{"formula": "Y₂ZnS₄(121) slab", "sg": "Pnma", "case": "a half-occupied layer of S termination above S, a half-occupied layer of S and S, from the bulk band edges", "xc": "DFT (r2SCAN)", "E_vac − E_CBM [eV]": 3.9}
{"formula": "CaNb₂O₆(100) slab", "sg": "Pbcn", "case": "O termination above Nb, from the bulk band edges", "xc": "hybrid DFT (HSE06)", "E_vac − E_CBM [eV]": 3.7}
{"formula": "baylissite (K₂Mg(CO₃)₂·4H₂O)", "case": "(102̄) surface plane, H termination above K, from the bulk band edges", "xc": "r2SCAN+rVV10", "E_vac − E_CBM [eV]": -0.1}
{"formula": "SrCuSbOSe₂(100) slab", "sg": "P2₁/m", "case": "Se termination above Sb, from the bulk band edges", "xc": "DFT (r2SCAN)", "E_vac − E_CBM [eV]": 4.0}
{"formula": "cristobalite-like BPO₄(112) slab", "case": "a half-occupied layer of O termination above BP, from the bulk band edges", "xc": "DFT (r2SCAN)", "E_vac − E_CBM [eV]": 3.1}
{"formula": "La₃SbO₇(110) slab", "sg": "Cmcm", "case": "a half-occupied layer of O termination above O, from the bulk band edges", "xc": "hybrid DFT (HSE06)", "E_vac − E_CBM [eV]": 1.7}
{"formula": "SbAs3Te6", "sg": "P21/m", "case": "(001) surface, ending in Te over As, from the bulk band edges", "xc": "r2SCAN+rVV10", "E_vac − E_CBM [eV]": 4.4}
{"formula": "SrZnAsF(100) slab", "sg": "P4/nmm", "case": "SrZnAsF termination above SrZnAsF, from the bulk band edges", "xc": "DFT (r2SCAN)", "E_vac − E_CBM [eV]": 2.6}
{"formula": "K3Zn2F7", "sg": "I4/mmm", "case": "(100) surface, ending in K3Zn2F7 over K3Zn2F7, from the bulk band edges", "xc": "DFT (r2SCAN)", "E_vac − E_CBM [eV]": 1.3}
{"formula": "Cu₄CdZnSn₂S₈(110) slab", "sg": "P4̄2m", "case": "Cu₄S₄ termination above CdZnSn₂S₄, from the bulk band edges", "xc": "DFT (r2SCAN)", "E_vac − E_CBM [eV]": 5.4}
{"formula": "CrN(211) slab", "sg": "Immm", "case": "N termination above Cr, from the bulk band edges", "xc": "hybrid DFT (HSE06)", "E_vac − E_CBM [eV]": 4.0}
{"formula": "ErMn₂O₅(010) slab", "sg": "Pbam", "case": "Mn termination above O, from the bulk band edges", "xc": "r2SCAN+U", "remark": "4f levels left out", "E_vac − E_CBM [eV]": 3.8}